{"formula": "ZrSn2", "sg": "P6222", "xc": "r2SCAN meta-GGA", "remark": "metallic, and in good metals electrons carry most of the heat", "B/G": 1.49, "longitudinal speed of sound [km s⁻¹]": 4.81, "shear wave velocity [km s⁻¹]": 2.86, "vm [km s⁻¹]": 3.17, "ΘD [K]": 333, "minimum lattice contribution to the thermal conductivity [W/m·K]": 0.73}